r2SCAN ΔSCF on HSE06 geometries gives a C atom (bonded to 1 H at 1.09 Å, 1 C at 1.70 Å and 2 Si at 1.85 Å; 4.1 Å from the defect's centre; 0.1 Å into the amorphous SiO2 from the interface at the Si face (0001) of 4H-SiC) at an O vacancy with added 2 H (charge +2; 1.3 Å into the amorphous SiO2 from the interface at the Si face (0001) of 4H-SiC) in a stack of nitrided SiO2 on the polar faces of 4H-SiC (remark: atoms' shifts narrowly missed their lab check; one small model of the interface) a ΔEB(C 1s) relative to the same atom in the defect-free system of 2.24 eV.
HSE06 on r2SCAN geometries predicts that a Ga atom (bonded to 4 O; 3.98 Å from the defect) at interstitial H (charge +1; as a hydroxyl; nearest metals Zn at 2.4 Å, Ga at 2.4 Å, Zn at 2.4 Å, Ga at 2.6 Å and Zn at 3.0 Å) in amorphous Ga-Zn oxide (Ga:Zn = 1:1) (remark: such values missed their lab check; a learned potential made the glass) has a ⁷¹Ga QCC (C_Q) of -19.4 MHz.